Computed values

crystal; symmetry; theory; result
tetragonal In7CuBa2; P-4m2; r2SCAN; "Im ε_inter at ħω = 3 eV 13; Im ε_inter at ħω = 5 eV 4.5"
hexagonal ZrHfCSe; P6_3mc; r2SCAN; "Im ε_inter at ħω = 0.5 eV 40; Im ε_inter at ħω = 0.75 eV 32; Im ε_inter at ħω = 1 eV 32; Im ε_inter at ħω = 1.25 eV 28; Im ε_inter at ħω = 1.5 eV 23; Im ε_inter at ħω = 2 eV 11"
ScRu2Al2; P4/mbm; r2SCAN; "Im ε_inter at ħω = 3 eV 15; Im ε_inter at ħω = 5 eV 7.5"
CsCl-type IrYb; -; r2SCAN; "Im ε_inter at ħω = 0.5 eV 109; Im ε_inter at ħω = 0.75 eV 52; Im ε_inter at ħω = 1 eV 29; Im ε_inter at ħω = 1.25 eV 17; Im ε_inter at ħω = 1.5 eV 15; Im ε_inter at ħω = 2 eV 11"